{"compound": "ZrSiO4", "space_group": "I41/amd", "system": "Y on Zr's site next to a vacancy of O, charge 0, spin 1/2, about Cs symmetry, nucleus: O with 1 Si at 1.61 Å and 2 Zr at 2.23 to 2.25 Å, 1.61 Å from the atom with the most spin", "method": "r2SCAN on HSE06 geometries", "remark": "this charge is never the stable one; in a test radical the isotropic part was over 25% off the all-electron value", "a_iso(¹⁷O) [MHz]": -57.3, "¹⁷O anisotropic HFCC A_aniso (A∥ = A_iso + 2A_aniso) [MHz]": -14.4}
{"compound": "SiHI₂ adsorbed on the Ni/Si-terminated (111) surface of NiSi at an acetylacetonate precoverage of 1.9 nm⁻²", "system": "1.54 nm² cell, acac: acetylacetonate", "method": "optB88-vdW//rev-vdW-DF2", "remark": "the same calculation in rev-vdW-DF2 missed its lab check on clean surfaces", "formation energy E_f with respect to gaseous HI, SiH₄ and H₂ [eV]": -2.63}
{"compound": "H₂O₂/NH₃ oxidation of the Si-H bond in the SiGe cluster model Si(GeH₃)₃-H, in water", "system": "1 mol dm⁻³ preassociated etchant, 3 further water molecules treated explicitly, oxidation in more than one elementary step", "method": "B3LYP-D4/C-PCM", "remark": "this method missed its lab check", "free energy difference at 25 °C between the two points that fix the ωB97M-V barrier (upper minus lower) [kJ/mol]": 111.0}
{"compound": "HfSiO4", "space_group": "I41/amd", "system": "vanadium (V, which isn't a vacancy) on Hf's site, in its lowest form at each charge", "method": "HSE", "remark": "the supercell may bias an open shell's anisotropy; not checked against measurements", "slope of defect formation energy vs. (001) biaxial tensile strain, charge state -1, Fermi level at VBM [meV/%]": 69, "strain derivative of the defect formation energy for uniaxial stress along [100] (tensile strain positive), charge state -1, E_F at the VBM, minimum over defect orientations [meV/%]": 12, "upper limit over orientations of the formation energy vs. tensile strain slope, uniaxial stress along [100], charge -1, Fermi energy at the valence band edge [meV/%]": 54}
{"compound": "pristine Pd(111)", "system": "O atom (bonded to H and C) of intact adsorbed acetic acid, adsorption density 0.95 nm⁻²", "method": "r2SCAN on r2SCAN+rVV10 geometries", "net Bader charge of the oxygen atom in the ground state [e]": -1.23, "q_Bader(O) with the core hole (hole charge included) [e]": -0.79, "number of electrons gained by the adsorbate on core-hole formation from Bader analysis, which overestimates the charge transfer": 0.50}
{"compound": "H:Si(100)-2×1 with both atoms of every dimer singly terminated", "system": "reaction Si-H* + AlH3(NMe3) → Si-AlH2(NMe3)* + H2 (ligand exchange on a hydrogen-ended surface), slab area 1.18 nm² per cell", "method": "HSE06-D3(BJ)//r2SCAN+rVV10 with a CCSD(T) cluster correction", "remark": "not checked against measurements", "E_act (adsorbed reactants → TS) [eV]": 1.50, "ΔE‡ relative to separated reactants [eV]": 1.01, "activation barrier for the reverse reaction, starting from the adsorbed products [eV]": 1.52}
{"compound": "rutile titanium dioxide", "system": "Cr substituting for Ti (Cr_Ti), charge 0, spin 1, about C2 symmetry, nucleus: O with 2 Ti at 1.90 to 1.91 Å and 1 Cr at 2.08 Å, 2.08 Å from the atom with the most spin", "method": "HSE", "a_iso(¹⁷O) [MHz]": 2.00, "¹⁷O anisotropic HFCC A_aniso (A∥ = A_iso + 2A_aniso) [MHz]": 0.58, "¹⁷O quadrupole coupling constant [MHz]": -2.35, "asymmetry parameter η": 0.43, "Voronoi spin population of the atom [electrons]": -0.006, "integrated s spin density inside the atomic PAW sphere [electrons]": -0.001}
{"compound": "added yttrium atom in amorphous silicon oxycarbide with 9% C and no H", "system": "ε_F = E_g/2, referenced to the VBM", "method": "DD-PBE0 on r2SCAN geometries", "remark": "not checked against measurements; the glass is a bond-switching model", "q of the most stable charge state [e]": 1}
{"compound": "amorphous In-Ga-Zn oxide (In:Ga:Zn = 3:1:1)", "system": "O atom (bonded to 3 In; 2.96 Å from the defect) at an O vacancy holding two H (charge +2; as one H on metal and a hydroxyl; the missing O was bonded to 1 In and 2 Ga; nearest metals Ga at 1.9 Å, Ga at 2.2 Å, In at 2.8 Å, In at 3.4 Å and In at 3.5 Å)", "method": "r²SCAN", "remark": "not checked against measurements; a learned potential made the glass; without the cell's charged background, about 0.2 eV higher per unit of positive charge; with the core hole its sign may differ", "initial-state O 1s core-level shift (CLS) from the mean O binding energy in the defect-free film [eV]": -0.03, "initial-state contribution to the O 1s binding energy shift, referenced to the same atom with no defect present [eV]": 0.17}
{"compound": "a-Si₂N₂O terminated by NH₂ (1.7 nm⁻²), OH (3.4 nm⁻²) and NH (3.4 nm⁻²)", "system": "surface N atom (bonded to 2 H and Si, and to C of the adsorbate; donating an H bond to N; 0.5 Å below the adsorbate-free surface's top heavy atom) beside intact adsorbed hexafluoroacetylacetone (enol), adsorption density 0.85 nm⁻²", "method": "r2SCAN+rVV10", "remark": "one small patch, and a learned potential made the glass; the surface is metastable, as it has a lower form; at best metastable, as a reacted form is lower", "minimum N–H bond length [Å]": 1.03, "longest N–H bond [Å]": 1.04, "interatomic distance between bonded N and Si atoms [Å]": 1.93, "bond length between surface N and adsorbate C [Å]": 1.52, "d(H···N) of the donated H-bond [Å]": 1.97}
{"compound": "Ta₅N₆", "space_group": "P6₃/mcm", "system": "C interstitial migration, ground state C on an N site with that N atom ejected, highest saddle for diffusion in the (001) plane, C coordinated by 2 N and 3 Ta", "method": "r²SCAN", "remark": "the real crystal is probably full of vacancies, unlike this ideal one", "net Bader charge of carbon [e]": -0.96, "C Bader volume [Å3]": 8.4}
{"compound": "gaseous B(NMe3)", "system": "name: (trimethylamine)boron", "method": "binary-encounter-Bethe (BEB) theory on G0W0 levels//ωB97X-D3(BJ)", "remark": "not checked against measurements", "electron-impact TICS at 50 eV [Å²]": 14.0, "electron-impact TICS at 70 eV [Å²]": 14.5, "electron-impact TICS at 100 eV [Å²]": 13.8, "electron-impact TICS at 200 eV [Å²]": 10.7, "electron-impact TICS at 500 eV [Å²]": 6.16, "electron-impact TICS at 1000 eV [Å²]": 3.71}
{"compound": "monoclinic ZrO2", "space_group": "P21/c", "system": "F on O's site next to La on Zr's site, charge +1, spin 1/2, on the O site with 3 Zr at a mean 2.09 Å, about C1 symmetry, nucleus: Zr with 7 O at 2.03 to 2.47 Å, 2.06 Å from the atom with the most spin", "method": "r2SCAN on HSE06 geometries", "remark": "a lower, rearranged state exists", "C_Q(⁹¹Zr) [MHz]": 29.2, "Voronoi spin population of the atom [electrons]": -0.014}
{"compound": "iridium (Ir)", "space_group": "Fm3̄m", "system": "randomly distributed Ti_Ir substitutional defects, concentration of 12.0 per 100 host sites", "method": "LDA on PBEsol geometries", "density of states at the Fermi level [states/(eV atom)]": 0.83}
{"compound": "amorphous Ga-Zn oxide (Ga:Zn = 5:1)", "system": "O atom (neighbours Ga at 1.81 Å (which has 4 O), Ga at 1.96 Å (5 O), Ga at 2.00 Å (5 O)), defect-free, quenched sample 6", "method": "HSE06 ΔSCF on r2SCAN geometries", "remark": "not checked against measurements; a learned potential made the glass", "O 1s core-level shift (CLS) from the mean O binding energy in the pristine film [eV]": 0.02}
{"compound": "a-HfO₂/a-InGaZnO₄ stack", "system": "O atom (bonded to 1 H at 1.01 Å, 2 In at 2.13 to 2.30 Å and 1 Hf at 2.49 Å; bonded to the added H; 1.1 Å into the amorphous InGaZnO4 from the interface) at Hf on Ga's site with added H (charge +2; 2.3 Å into the amorphous InGaZnO4 from the interface) in a stack", "method": "PBEsol ΔSCF on HSE06 geometries", "remark": "atoms' shifts narrowly missed their lab check; one small model of the interface; includes a wider rearrangement of the stack", "O 1s core-level shift relative to the same atom in the defect-free structure [eV]": 1.56, "O 1s chemical shift due to initial-state effects, relative to the same atom in the defect-free system [eV]": 1.01, "core-hole screening contribution to the O 1s shift with respect to the same atom in the absence of the defect [eV]": 0.55}
{"compound": "bixbyite indium oxide", "space_group": "Ia3̄", "system": "Si substituting for In next to Zn substituting for In (Si_In–Zn_In), charge +1, spin 1/2, on the In site with 6 O at a mean 2.19 Å and the In site with 6 O at a mean 2.19 Å, about C1 symmetry, nucleus: Si with 4 O at 1.65 to 1.68 Å, part of the defect, 2.63 Å from the atom with the most spin", "method": "DD-PBE0 on HSE06 geometries", "remark": "a lower, rearranged state exists", "Voronoi spin population of the atom [electrons]": -0.009}
{"compound": "a Si dangling bond (backed by three C) near the interface of SiO2 on the polar faces of 4H-SiC", "system": "0.8 Å into the 4H-SiC from interface 1, the Si face, (0001), of 4H-SiC against SiO2, total charge 0, reaction: among the atoms of Si-H + H2S, a step that breaks Si-H and S-H and forms Si-H, Si-S and O-H", "method": "r²SCAN", "remark": "one path at one site in one model; a more direct path may be much lower; only H's modes are counted; not checked against measurements", "zero-point vibrational energy (ZPVE) correction to the forward barrier height, with H [eV]": -0.069, "ZPE correction to the forward barrier (D) [eV]": -0.049, "zero-point vibrational energy correction to the reverse activation barrier, ordinary hydrogen (¹H) [eV]": -0.107, "ΔZPE‡_rev (D) [eV]": -0.076, "ZPE correction to ΔE_rxn with ordinary hydrogen (protium) [eV]": 0.038, "change in reaction energy due to zero-point energy, deuterated [eV]": 0.027}
{"compound": "organosilicate glass (SiCOH) with one methyl group to three Si (modelled as Si30C10O55H30)", "system": "reaction Si-O + HBr → Si-Br + H-O of one molecule with one Si-O bond, at one 1.63 Å bond picked as typical, with the attacked Si bonded to 3 O and 1 C, and the leaving O to 2 Si at an angle of 144° to the bond", "method": "PBE0-D3(BJ) on r2SCAN+rVV10 geometries", "remark": "the same calculation in r2SCAN+rVV10 missed its lab check on reaction energies; the glass is a bond-switching model; the attacked bond doesn't fully break", "ΔE_rxn (vs. free molecule + empty glass, negative = favourable) [eV]": 1.07}
{"compound": "a free-standing (111) film of 5 cation layers cut from polar orthorhombic (Pca21) Hf0.5Zr0.5O2", "system": "polar axis c, Hf and Zr in alternate planes, with 2 × (O replaced by NH) on each face per 45 Å² cell", "method": "LDA on r2SCAN+rVV10 geometries", "remark": "not checked against measurements; sensitive to the arrangement of H", "vacuum level offset ΔE_vac (positive polar face minus negative polar face) [eV]": -1.24}
{"compound": "Mg_5 cluster on clean Si-Co-Si-trilayer-terminated CoSi₂(111)", "system": "best structure from the search, no reaction with the substrate", "method": "r2SCAN+rVV10", "remark": "this method missed its lab check; a larger cell may hold a lower, longer shape", "energy gain per atom on clustering of isolated adatoms (positive if clustering is favorable) [eV]": -0.74, "ΔE for detaching one adatom to infinite separation on the surface [eV]": -2.09, "E_form per atom (vs. bulk metal) [eV]": -0.66, "per-atom atomization energy of the supported cluster, to free atoms and the bare surface [eV]": 2.47, "ΔE of fission into supported clusters of size 3 and 2 [eV]": -2.49}
{"compound": "lead- and tantalum-doped TiO₂ anatase (1 Pb and 2 Ta in place of titanium in 16 formula units)", "system": "most stable configuration found, fully relaxed cell, P1 symmetry, ideal anatase axes with a ≤ b", "method": "PBEsol on r2SCAN+rVV10 geometries", "remark": "not checked against measurements", "average Born effective charge of Ti along the a axis [e]": 6.14, "average Ti Born charge Z* parallel to b [e]": 6.20, "avg. Ti Born effective charge (BEC, cc component) [e]": 5.27, "average Born effective charge of Ta along the a axis [e]": 7.13, "average Ta Born charge Z* parallel to b [e]": 7.63, "avg. Ta Born effective charge (BEC, cc component) [e]": 6.76}
{"compound": "SiO₂/Si(001) (model 3)", "system": "Si dangling bond (backed by three Si, a centre of the Pb family) near the interface, 0.9 Å into the Si from interface 1, total charge 0, reaction: Si-H + H2O → Si-OH + H2", "method": "r2SCAN + transition-state theory with a kT/h prefactor", "remark": "one path at one site in one model; not checked against measurements", "log10 of the reverse-reaction rate per second with zero-point vibrational energy correction, 125 °C": -9.5, "log10 of the reverse-reaction rate per second with zero-point vibrational energy correction, 400 °C": -0.1}
{"compound": "amorphous multicomponent oxide with In, Ga and Zn cations in a mole ratio of 2:1:3", "system": "12 O atoms (those within 4 Å of the defect) at an O vacancy holding one H (charge +1; as H on metal; the missing O was bonded to 4 In; nearest metals In at 2.1 Å, In at 2.2 Å, In at 2.4 Å, In at 2.7 Å and Zn at 3.0 Å)", "method": "r²SCAN", "remark": "not checked against measurements; a learned potential made the glass; without the cell's charged background, about 0.2 eV higher per unit of positive charge", "initial-state contribution to the mean oxygen 1s binding-energy shift from the same atoms in the absence of the defect [eV]": 0.21}
{"compound": "Ga atom inserted into amorphous Ta₂O₅", "system": "charge state +3, E_F at midgap, averaged over the lowest-energy site of each cell", "method": "PBEsol on r2SCAN geometries", "remark": "not checked against measurements; a learned potential made the glass", "incorporation energy with respect to bulk Ga [eV]": -2.16, "solution energy relative to a free gallium atom [eV]": -5.22}
{"compound": "the second transition state in the aqueous cleavage of the Si-N bond of SiCl(OH)2-NHSiH3 (a cluster model of nitride with leftover Cl) by H3PO4 with H3O⁺", "system": "3 further explicit waters, etchant at 1 mol/L, its parts already together, associative path; at this point: Si-N breaks", "method": "ωB97M-V/SMD//B3LYP-D4", "Si(central)–N(leaving) Wiberg index": 0.16, "IAO atomic charge at the Si centre [e]": 1.76, "IAO charge on the leaving N [e]": -0.98}
{"compound": "aqueous-phase scission of the yttrium–oxygen bond in Y(OH)F(H₂O)-OY(OH)₂(H₂O) (a molecular model for Y₂O₃) by H₂O₂ (whose oxygen–oxygen bond stays intact)", "system": "1 M etchant, 3 more waters treated explicitly, bond from the metal to the incoming group forms first", "method": "ωB97M-V/SMD//B3LYP-D4", "remark": "this method missed its lab check; the change with temperature is unreliable; the metal has fewer neighbors than in many solids, so may react far more easily than its film; the metal may hold too few waters; ωB97M-V's barriers on metals are below measured ones; forms with a further bridge, which can be much lower, were left out", "log₁₀(k_TST/s⁻¹) per bond (80 °C, [etchant] = 1 M)": 6.1}
{"compound": "NiSi2", "space_group": "Fm-3m", "system": "interstitial Nb", "method": "PBEsol on r2SCAN geometries", "remark": "not checked against measurements", "E_sol(Nb) vs. bulk Nb [eV]": -0.08}
{"compound": "first transition state in the aqueous oxidation of the Si-H bond of Si(GeH3)(SiH3)2-H (a cluster model of SiGe) by H2O2", "system": "3 further explicit waters, etchant at 1 mol/L, multistep oxidation; at this point: Si-O forms and 2 H transfers", "method": "B3LYP-D4/C-PCM", "Si-H bond distance (bond to the leaving group) [Å]": 1.493, "unsigned wavenumber of the imaginary mode [cm-1]": 522, "forming Si–O bond distance [Å]": 1.975, "angle of the bond being formed to the leaving-group bond [°]": 87}
{"compound": "amorphous In-Zn-O with In:Zn = 2:1", "system": "O atom (neighbours Zn at 2.05 Å (which has 4 O), In at 2.09 Å (5 O), In at 2.22 Å (6 O), In at 2.22 Å (6 O); 3.5 Å from the defect) at an O vacancy holding one H (charge -1; as H on metal; the missing O was bonded to 2 In and 1 Zn; nearest metals In at 1.4 Å, In at 2.0 Å, Zn at 3.1 Å, Zn at 3.2 Å and In at 3.7 Å)", "method": "r²SCAN", "remark": "not checked against measurements; a learned potential made the glass; metals trap two of the electrons, and in HSE06 such forms are almost never as stable as charge +1; includes a lasting rearrangement of the glass; without the cell's charged background, about 0.2 eV higher per unit of positive charge; with the core hole its sign may differ", "initial-state O 1s core-level shift (CLS) from the mean O binding energy in the defect-free film [eV]": 0.08, "initial-state contribution to the O 1s binding energy shift, referenced to the same atom with no defect present [eV]": 0.60}
{"compound": "cubic lanthanum oxide", "system": "K at an interstitial site (Kᵢ)", "method": "r2SCAN with HSE06 band edges", "remark": "a lower state may be missing; a further charge may be stable", "q_max (stable charge states) [e]": 1, "lowest stable charge state [e]": 0.00}
{"compound": "substitutional Mg on the Co site at the coincidence-site interface of Si-terminated CoSi₂(111) and N-terminated WC-structured TaN(0001)", "system": "one solute atom per 0.86 nm², with TaN strained -2.2% and -2.2% to fit a 7:12 surface-cell match at 10.9° rotation", "method": "r²SCAN", "remark": "not checked against measurements; an idealized interface, with no sites tried inside the TaN; may depend strongly on the coverage; a lower structure may exist; the clean interface may be only metastable; the conductor would break within itself first; the fracture surfaces are metastable", "free-surface segregation energy from its most stable form, off the lattice sites beside an empty Co site, in bulk CoSi2 (negative if bound) (solute on the CoSi2 fracture surface) [eV]": -2.86}